AlFeMn2Ti2 (space group Cmcm), (112) surface plane / r²SCAN / surface energy γ 2.09 J m⁻²